First-principles data

At the DFT (PBEsol) level, an Os adatom on Rh(111) (remark: functionals disagree on its spin) shows a closest Rh separation at the diffusion saddle point (lowest-barrier hop) of 2.30 Å, a height above the topmost atom of the clean surface at the saddle point of the lowest-barrier hop of 1.75 Å, a Bader charge at the saddle point for the most favorable hop of 0.09 e and an absolute value of the Hirshfeld-projected spin moment on the adatom, easiest-hop TS of 1.30 μ_B.